| compound | space group | method | calculated band-gap energy [eV] | lab value |
|---|---|---|---|---|
| rock-salt rubidium chloride | - | HSE06+D3 | 6.42 | band gap = 8.5 eV (NaCl structure) |
| BaHgS2 | Pmc2_1, #26 | MS2 | 1.35 | - |